DFT results

Calculations on Ag3Cr3Se2STe3 (space group Cm) with LDA yield an average distance from Se to its 6 nearest neighbors of 2.676 angstrom and an average distance from S to its 6 nearest neighbors of 2.450 angstrom.

Calculations on Mg₆SeTe₇Zn₂ (space group Imm2) with r2SCAN yield an average distance from Se to its 6 nearest neighbors of 2.973 angstrom.